Calculations on O vacancy with added F near the amorphous HfO₂/amorphous InGaZn₄O₇ interface (at a depth of 1.8 Å in amorphous HfO₂ from interface 1) with r2SCAN (remark: one site in one model; the defect moves or rebonds away from this site; a lower structure may be missing; not checked against measurements) yield a fluorine binding energy with respect to interstitial F 4.1 Å into amorphous HfO₂ (positive = bound), Fermi level at the valence-band maximum of amorphous InGaZn₄O₇ of 0.13 eV.